First-principles data

formula & symmetry & functional & volume-normalised absorption cross-section of a small spherical particle in water over 400–700 nm [μm²/μm³] & volume-normalised absorption cross-section of a small spherical particle in water over 700–1350 nm [μm²/μm³] \\
\hline
La3Co2(CN)2N & I4/mmm & r²SCAN & 14 & 7.7 \\
NbTa$_{8}$W$_{2}$ & C2/m & r²SCAN & 15 & 5.2 \\